Computed values

one adsorbed antimony atom at a step with a triangular microfacet (B type) on the (111) surface of rhodium
functional: transition-state theory on PBEsol
remark: the same calculation in r2SCAN+rVV10 missed its lab check on barriers; the prefactor is assumed, and may be tenfold off
per-path rate constant for interlayer exchange down the step at 25 °C: 1100 s⁻¹
per-path rate constant for interlayer exchange down the step at 100 °C: 81000 s⁻¹
per-path rate constant for interlayer exchange down the step at 250 °C: 1.1e+07 s⁻¹
per-path rate constant for interlayer exchange down the step at 400 °C: 1.6e+08 s⁻¹

a single Pt adatom at a B step (with a triangular microfacet) of Au(111)
functional: transition-state theory on RPBE with r2SCAN+rVV10's prefactor
remark: the same calculation in r2SCAN+rVV10 missed its lab check on barriers; the adatom is metastable, as it's lower once it enters or rearranges the surface; the prefactor is assumed, and may be tenfold off
per-path rate constant for interlayer exchange down the step at 25 °C: 8e+08 s⁻¹
per-path rate constant for interlayer exchange down the step at 100 °C: 3.7e+09 s⁻¹
per-path rate constant for interlayer exchange down the step at 250 °C: 2.1e+10 s⁻¹
per-path rate constant for interlayer exchange down the step at 400 °C: 5.5e+10 s⁻¹

stepped V(110) surface with a single Pt adatom at a close-packed step
functional: transition-state theory on RPBE with PBEsol's prefactor
remark: the same calculation in r2SCAN+rVV10 missed its lab check on barriers; the program warned about an electronic state; the prefactor is assumed, and may be tenfold off
per-path rate constant for interlayer exchange down the step at 25 °C: 1.1e+06 s⁻¹
per-path rate constant for interlayer exchange down the step at 100 °C: 1.9e+07 s⁻¹
per-path rate constant for interlayer exchange down the step at 250 °C: 4.6e+08 s⁻¹
per-path rate constant for interlayer exchange down the step at 400 °C: 2.7e+09 s⁻¹

one adsorbed titanium atom at a step with a triangular microfacet (B type) on the (111) surface of platinum
functional: transition-state theory on PBEsol
remark: the same calculation in r2SCAN+rVV10 missed its lab check on barriers; the adatom is metastable, as it's lower once it enters or rearranges the surface; the prefactor is assumed, and may be tenfold off; only a scale, as the barrier is under 3 kT
per-path rate constant for interlayer exchange down the step at 400 °C: 3.3e+11 s⁻¹